layered hexagonal (held flat) GaN with Mg on 8.33% of the cation sites and Sn on 8.33% of the cation sites, stress-free, one quasi-random Ga40Mg4Sn4N48 cell by HSE06 on r2SCAN+rVV10 geometries (remark: not checked against measurements) => highest filled level relative to the wurtzite phase's (aligned at the anions) 0.46 eV, lowest empty level relative to the wurtzite phase's (aligned at the anions) 0.13 eV
amorphous HfO2 with 6.7 F per nm², surface Hf atom (bonded to 5 F and O, and to Cl of the adsorbate; 1.7 Å below the adsorbate-free surface's top heavy atom) beside reacted SiCl4 (split into Cl3Si (on O) and Cl (on Hf)), coverage 0.84 per nm² by HSE06 ΔSCF on r2SCAN+rVV10 geometries (remark: its lab check passed, but had no case like this; one small patch, and a learned potential made the glass; the surface is metastable, as it has a lower form; other products may be lower; less sure for a transition metal in a compound) => core-level Hf 4f7/2 binding-energy shift (relative to the substrate's own line) 1.21 eV
CH2CNCCH adsorbed on Co/Si-terminated CoSi2(110) by r2SCAN+rVV10//rev-vdW-DF2 (remark: the same calculation in rev-vdW-DF2 missed its lab check) => adsorption energy (negative if bound) -4.66 eV, formation energy (against CH4(g), NH3(g) and H2(g)) 5.70 eV
PtAl2 in Fm-3m, free-standing 1.46 nm diameter [110] nanowire, 41 atoms per repeat, as Al27Pt14 by r²SCAN (remark: this method missed its lab check on elements' work functions) => work function 4.27 eV
nitrogen dangling bond with three Ga neighbours plus an added H atom, near the interface of a HfO2 on GaN(0001) stack, 1.2 Å from the HfO2/N-face GaN(000-1) interface (interface 2), on the GaN side by HSE06 (remark: one site in one model; a lower structure may be missing; not checked against measurements) => binding energy (positive if bound) relative to interstitial H 5.1 Å into the GaN (Fermi level at the VBM of GaN) 1.14 eV, binding energy (positive if bound) relative to interstitial H 5.1 Å into the GaN (Fermi level at mid-gap of GaN) 1.86 eV, binding energy (positive if bound) relative to interstitial H 5.1 Å into the GaN (Fermi level at the CBM of GaN) 1.52 eV
BN in P6_3/mmc, No. 194, (10-10) surface, layered hexagonal structure, 17.3 Å slab, relaxed in the 1×1 cell, cut between atomic planes 1.44 Å apart, with B and N outermost on both sides, for the N atom 1.87 Å below the outermost atom by r2SCAN+rVV10 (remark: the clean faces are a reconstruction, which may need heat to form; may depend on the slab's thickness; the slab may have begun to change phase, so it may depend on the thickness) => outward displacement from the bulk site 0.00 Å, lateral displacement from the bulk site 0.18 Å, Bader charge -2.28 e, shortest N-B distance 1.446 Å
AlP (F-43m) at a substitutional Si doping level of 7.6×10²⁰ cm⁻³ (P-site dopant fraction x = 3.12%), neutral dopants in a periodic supercell, lattice constants fixed at the undoped r2SCAN values, -43m site symmetry, without SOC by r²SCAN (remark: not checked against measurements; another form is close in energy, and other methods may prefer it; its carriers are neither clearly free nor bound) => shift of the conduction band edge on doping (aligned at the host's cores) 0.032 eV, spectral weight kept by the conduction band edge 100 %, share of the conduction band edge on Si 1.0 %, spin splitting of the conduction band edge (minority minus majority) 0.009 eV
β-Si3N4(0001) with 6.0 NH2 and 6.0 NH per nm², Si atom (in Cl4Si2; bonded to Cl and Si, and to N of the surface) of the adsorbed product of the step N-Si(SiCl3)Cl2* + H → N-Si(SiCl3)Cl* + HCl (earlier: Si2Cl6 binds at N-H and loses Cl as HCl; SiCl3 = trichlorosilyl), coverage 0.67 per nm² by r2SCAN ΔSCF on r2SCAN+rVV10 geometries (remark: its lab check passed, but had no case like this; the product may have lower forms; less sure, as electrons probably drifted into a level that the hole pulls down) => core-level Si 2p3/2 binding energy (from the vacuum level of the adsorbate-free surface, calibrated to one measured line) 105.44 eV, core-level Si 2p3/2 binding-energy shift (relative to the substrate's own line) 0.77 eV, final-state (screening) part of the Si 2p3/2 shift (relative to the substrate's own line) -0.38 eV
non-crystalline In–Ga–Zn oxide with [In]:[Ga]:[Zn] = 3:2:1, O atom (bonded to 2 In and 1 Ga; 3.08 Å from the defect) at an O vacancy holding one H (charge -1; as H on metal; the missing O was bonded to 4 In; nearest metals In at 1.9 Å, In at 2.1 Å, In at 2.4 Å, In at 2.9 Å and Ga at 3.5 Å) by HSE06 on r2SCAN geometries (remark: such values missed their lab check; a learned potential made the glass; it may ionize in a larger cell; metals trap two of the electrons, and in HSE06 such forms are almost never as stable as charge +1) => quadrupole coupling C_Q of ¹⁷O 5.32 MHz
Cl diffusion in bulk Ir by r2SCAN+rVV10 (remark: the same calculation in r2SCAN missed its lab check) => energy of the substitutional Cl above the most stable state of Cl there 0.03 eV, energy of the pair of substitutional Cl and a vacancy on Ir sites above the most stable state of Cl there 0.00 eV
interstitial molecular O2 in amorphous gallium zinc oxide (Ga:Zn = 1:1), mean for sites next to voids, Fermi energy at the conduction band edge, with respect to gaseous O2 by HSE06 (remark: a learned potential made the glass; not checked against measurements, and a related check on crystals missed; without dispersion) => formation energy (charge 0) 0.98 eV, formation energy (charge -1) 0.00 eV, formation energy (charge -2) -0.92 eV
SiH3Cl* → SiH2Cl* + H* over RuSi(110) in the CsCl structure type, Ru/Si-terminated, carrying 3.1 PF3/nm², A = 0.97 nm² by r2SCAN+rVV10//rev-vdW-DF2 (remark: not checked against measurements; it may split as it lands) => reaction energy (each species adsorbed separately) -0.22 eV